{"formula": "KCdAs", "sg": "P4/nmm", "xc": "HSE06", "computed minimum direct band gap [eV]": 0.84}
{"formula": "Ga2SiTe", "sg": "I-42d", "xc": "HISS", "HISS-predicted energy gap [eV]": 1.64, "computed excess of the smallest direct bandgap over the fundamental bandgap at the HISS level [eV]": 0.12}
{"formula": "Ti6N", "sg": "P-31c", "xc": "r2SCAN", "net magnetic moment μ [μB/atom]": 0.00}
{"formula": "Cu2ZnSnTe3Se", "sg": "P1", "case": "(1-10) surface", "xc": "r2SCAN+rVV10", "specific surface energy [J/m²]": 0.53}
{"formula": "NbTeSe", "sg": "P21/m", "xc": "r2SCAN+rVV10", "mass per unit volume [g/cc]": 6.81, "formation energy ΔEcp relative to the most competing phases [meV per atom]": 46, "E_coh [eV per atom]": 4.73, "electronic density of states at the Fermi level N(EF) [per eV per atom]": 0.54}
{"formula": "AuMo7Se16", "sg": "P1", "xc": "r2SCAN+rVV10", "volume [A^3/atom]": 21.2}
{"formula": "Ti8In8ON3", "sg": "R-3m", "xc": "r2SCAN", "computed bandgap energy [eV]": 0.00}
{"formula": "In2GeSe4", "sg": "C2/m", "xc": "r2SCAN+rVV10", "G-modulus [GPa]": 25, "modulus of elasticity [GPa]": 64}
{"formula": "LuGa(BO3)2", "sg": "R-3", "xc": "r2SCAN", "mass per unit volume [g/cc]": 6.07, "formation energy ΔEcp relative to the most competing phases [meV per atom]": 1, "E_coh [eV per atom]": 6.45}
{"formula": "Ac5Tc2O12", "sg": "C2/m", "xc": "r2SCAN", "volume [A^3/atom]": 16.5}
{"formula": "GdFeB4(211) slab", "sg": "Pbam", "xc": "r2SCAN", "remark": "on (211), N next to Gd, H to B and Gd", "dissociation barrier of adsorbed NH3 (r2SCAN) [eV]": 0.79, "r2SCAN dissociative adsorption energy of NH3 (adjacent fragments) [eV]": -1.16, "ETS(NH3 dissociation, r²SCAN) [eV]": -0.218}
{"formula": "CsDySe2", "sg": "R-3m", "xc": "HSE06", "remark": "4f levels left out", "computed bandgap energy [eV]": 2.61}
{"formula": "tetraphosphorus tetrasulfide", "sg": "P21/c", "xc": "r2SCAN+rVV10", "net magnetic moment μ [μB/atom]": 0.00}
{"formula": "Zr2IrZn(110) slab", "sg": "Fm-3m", "xc": "r2SCAN", "workfunction [eV]": 3.86}
{"formula": "LuAu2In", "sg": "Fm-3m", "xc": "r2SCAN", "mass per unit volume [g/cc]": 14.05, "formation energy ΔEcp relative to the most competing phases [meV per atom]": 10, "E_coh [eV per atom]": 4.12, "electronic density of states at the Fermi level N(EF) [per eV per atom]": 0.39}
{"formula": "Zr4PtGa(310) slab", "sg": "P4/mcc", "xc": "r2SCAN", "workfunction [eV]": 3.71}